Calculated properties

amorphous gallium-zinc oxide (1:1 Ga:Zn), Ga atom (neighbours O at 1.84, 1.84 and 1.87 Å; nearest metal Ga at 3.02 Å; 2.84 Å from the defect) with the most spin in its sphere at an O vacancy holding one H (charge 0; as H on metal; the missing O was bonded to 2 Ga and 2 Zn; nearest metals Zn at 1.8 Å, Ga at 2.1 Å, Zn at 2.6 Å, Ga at 2.8 Å and Zn at 3.1 Å); LAK on r2SCAN geometries (remark: not checked against measurements; a learned potential made the glass; it may ionize in a larger cell; the isotropic part lacks core polarization; this form is never the stable one in HSE06); isotropic ⁶⁹Ga hyperfine coupling: 2674 MHz; principal ⁶⁹Ga hyperfine value (smallest in size): 2612 MHz; principal ⁶⁹Ga hyperfine value (middle in size): 2613 MHz; principal ⁶⁹Ga hyperfine value (largest in size): 2799 MHz
amorphous In-Ga oxide (In:Ga = 1:5), Ga atom (neighbours O at 1.85, 1.85, 1.87, 2.02 and 2.35 Å; nearest metal Ga at 2.76 Å; 4.1 Å from the defect) at an O vacancy with one H 2.1 Å away (charge 0; as H on metal; the missing O was bonded to 3 Ga; the metals nearest to the vacant site are Ga at 1.7 Å, Ga at 2.2 Å, Ga at 2.4 Å, Ga at 3.2 Å and Ga at 3.4 Å); LAK on r2SCAN geometries (remark: not checked against measurements; a learned potential made the glass; the isotropic part lacks core polarization; this form is never the stable one in HSE06); isotropic ⁶⁹Ga hyperfine coupling: 47.2 MHz; principal ⁶⁹Ga hyperfine value (smallest in size): 45.3 MHz; principal ⁶⁹Ga hyperfine value (middle in size): 45.6 MHz; principal ⁶⁹Ga hyperfine value (largest in size): 50.5 MHz
amorphous gallium-zinc oxide (2:1 Ga:Zn), Ga atom (neighbours O at 1.83, 1.85 and 1.94 Å; nearest metal Zn at 2.84 Å; 1.85 Å from the defect) with the most spin in its sphere at an O vacancy (charge +1; the missing O was bonded to 2 Ga and 1 Zn; nearest metals Ga at 1.9 Å, Zn at 2.5 Å, Zn at 2.9 Å, Ga at 3.2 Å and Ga at 3.5 Å); HSE06 on r2SCAN geometries (remark: not checked against measurements; a learned potential made the glass; this method's Ga and In couplings were 30 to 70% too small in two measured radicals; the isotropic part lacks core polarization; this form is never the stable one in HSE06); isotropic ⁶⁹Ga hyperfine coupling: 2857 MHz; principal ⁶⁹Ga hyperfine value (smallest in size): 2786 MHz; principal ⁶⁹Ga hyperfine value (middle in size): 2787 MHz; principal ⁶⁹Ga hyperfine value (largest in size): 3000 MHz
amorphous In-Ga-Zn oxide (In:Ga:Zn = 1:4:1), Ga atom (neighbours O at 1.84, 1.86 and 1.86 Å; nearest metal Ga at 2.66 Å; 1.75 Å from the defect) with the most spin in its sphere at an O vacancy with one H 3.0 Å away (charge 0; as a hydroxyl; the missing O was bonded to 1 In and 2 Ga; the metals nearest to the vacant site are Ga at 1.4 Å, In at 1.7 Å, Ga at 1.7 Å, Ga at 3.3 Å and Ga at 3.4 Å); r2SCAN (remark: not checked against measurements; a learned potential made the glass; it may ionize in a larger cell; this method's Ga and In couplings were 30 to 70% too small in two measured radicals; the isotropic part lacks core polarization); isotropic ⁶⁹Ga hyperfine coupling: 1761 MHz; principal ⁶⁹Ga hyperfine value (smallest in size): 1716 MHz; principal ⁶⁹Ga hyperfine value (middle in size): 1717 MHz; principal ⁶⁹Ga hyperfine value (largest in size): 1851 MHz